First-principles data

Within r2SCAN+U, iron tin fluoride (FeSn2F11) (No. 72) is found to have a largest sphere-integrated spin magnetic moment of 4.09 μB.

VMoPd4 (Pmmm) was studied in r²SCAN, where its largest sphere-integrated spin magnetic moment equals 1.52 μB.

thallium neptunium sulfide (Tl5NpS5) (No. 2) was studied in r2SCAN+rVV10, where its largest sphere-integrated spin magnetic moment equals 2.41 μB.

lanthanum magnesium chromium oxide (La2MgCrO6) (No. 2) was studied in r2SCAN+U, where its largest sphere-integrated spin magnetic moment equals 1.65 μB.

iron rhodium selenide (FeRhSe4) (No. 14) was studied in r²SCAN, where its largest sphere-integrated spin magnetic moment equals 2.96 μB, its splitting between spin-up and spin-down bands averaged over the top 1 eV of filled states equals 0.086 eV, its average spin splitting within 1 eV above the conduction band minimum equals 0.073 eV, its maximum spin polarisation of the current equals 8 % and its energy by which the best altermagnetic configuration is favored over the best non-altermagnetic one equals 14 meV per magnetic atom.

Within r²SCAN, Na2CeTiSe4 (P2/m) is found to have a largest sphere-integrated spin magnetic moment of 0.99 μB.

Within r²SCAN, strontium copper tantalum oxide (Sr3Cu2TaO9) (No. 164) is found to have a largest sphere-integrated spin magnetic moment of 0.42 μB.

Within r²SCAN, intermetallic VPt (No. 123) is found to have a largest sphere-integrated spin magnetic moment of 1.10 μB.

Within r²SCAN, Mn2Pd3In (Cmmm) is found to have a largest sphere-integrated spin magnetic moment of 4.15 μB.

lithium gadolinium antimonide (Li3GdSb2) (No. 164) was studied in r²SCAN, where its largest sphere-integrated spin magnetic moment equals 7.07 μB.

Within r²SCAN, zirconium vanadium nickel arsenide (ZrV2Ni4As4) (No. 6) is found to have a largest sphere-integrated spin magnetic moment of 1.78 μB.

nickel chromium oxide (NiCrO4) (No. 63) was studied in r2SCAN+U, where its largest sphere-integrated spin magnetic moment equals 1.67 μB and its energy by which the best altermagnetic configuration is favored over the best non-altermagnetic one equals -0.4 meV per magnetic atom.

barium titanium fluoride (BaTiF5) (No. 15) was studied in r2SCAN+U, where its largest sphere-integrated spin magnetic moment equals 0.70 μB, its splitting between spin-up and spin-down bands averaged over the top 1 eV of filled states equals 0.002 eV, its average spin splitting within 1 eV above the conduction band minimum equals 0.018 eV and its energy by which the best altermagnetic configuration is favored over the best non-altermagnetic one equals 0.0 meV per magnetic atom.

Experimentally, MnSO4 (orthorhombic, Cmcm) has an ordered moment of 4.8 μB (for Mn, 4.2 K). MnSO4 (No. 216) was studied in r2SCAN+U, where its largest sphere-integrated spin magnetic moment equals 4.10 μB.

Within r2SCAN+U, Mo5O12F3 (P1) is found to have a largest sphere-integrated spin magnetic moment of 0.63 μB.

Within r²SCAN, vanadium chromium boride (V3Cr3B8) (No. 25) is found to have a largest sphere-integrated spin magnetic moment of 1.22 μB.

HfZrFeGe2 (C2/m) was studied in r²SCAN, where its largest sphere-integrated spin magnetic moment equals 2.10 μB.

Within r²SCAN, manganese platinum antimonide (MnPt3Sb8) (No. 148) is found to have a largest sphere-integrated spin magnetic moment of 3.51 μB.

Within r2SCAN+U+rVV10, Pb5Cu2(CO3)(SO4)3(OH)6 (No. 31) is found to have a largest sphere-integrated spin magnetic moment of 0.73 μB, a splitting between spin-up and spin-down bands averaged over the top 1 eV of filled states of 0.003 eV, an average spin splitting within 1 eV above the conduction band minimum of 0.001 eV and an energy by which the best altermagnetic configuration is favored over the best non-altermagnetic one of 0.0 meV per magnetic atom.

Within r2SCAN+U+rVV10, Mn(NH3)2I2 (No. 12) is found to have a largest sphere-integrated spin magnetic moment of 4.20 μB.

Within r²SCAN, lanthanum iron ruthenium phosphide (LaFeRuP2) (No. 119) is found to have a largest sphere-integrated spin magnetic moment of 0.93 μB.

strontium manganese arsenide (SrMn3As3) (No. 176) was studied in r²SCAN, where its largest sphere-integrated spin magnetic moment equals 3.41 μB.

Within r²SCAN, double perovskite NaGdMgWO6 is found to have a largest sphere-integrated spin magnetic moment of 6.86 μB, a splitting between spin-up and spin-down bands averaged over the top 1 eV of filled states of 0.015 eV, an average spin splitting within 1 eV above the conduction band minimum of 0.009 eV and an energy by which the best altermagnetic configuration is favored over the best non-altermagnetic one of 0.0 meV per magnetic atom.

intermetallic CeNiIn (No. 189) was studied in r²SCAN, where its largest sphere-integrated spin magnetic moment equals 0.83 μB.

Ba6Ca2RuIr3O18 (No. 8) was studied in r²SCAN, where its largest sphere-integrated spin magnetic moment equals 1.36 μB.

fluorite-type NpH2 was studied in r²SCAN, where its largest sphere-integrated spin magnetic moment equals 3.26 μB.

CmBr3 (No. 63) was studied in r2SCAN+rVV10, where its largest sphere-integrated spin magnetic moment equals 6.77 μB.

intermetallic Ta6Mn7 (No. 166) was studied in r²SCAN, where its largest sphere-integrated spin magnetic moment equals 2.67 μB.

Within r2SCAN+U+rVV10, mercury titanium iodide (HgTiI3) (No. 188) is found to have a largest sphere-integrated spin magnetic moment of 0.92 μB, a splitting between spin-up and spin-down bands averaged over the top 1 eV of filled states of 0.020 eV, an average spin splitting within 1 eV above the conduction band minimum of 0.014 eV and an energy by which the best altermagnetic configuration is favored over the best non-altermagnetic one of 0.0 meV per magnetic atom.

Within r2SCAN+U, BaCu2Ge2O7 (No. 62) is found to have a largest sphere-integrated spin magnetic moment of 0.68 μB, a splitting between spin-up and spin-down bands averaged over the top 1 eV of filled states of 0.004 eV, an average spin splitting within 1 eV above the conduction band minimum of 0.002 eV and an energy by which the best altermagnetic configuration is favored over the best non-altermagnetic one of 0.2 meV per magnetic atom.

Within r2SCAN+U, CaCrSi4O10 (No. 130) is found to have a largest sphere-integrated spin magnetic moment of 3.02 μB and an energy by which the best altermagnetic configuration is favored over the best non-altermagnetic one of -0.2 meV per magnetic atom.

intermetallic NbCrMn4 (No. 216) was studied in r²SCAN, where its largest sphere-integrated spin magnetic moment equals 3.33 μB.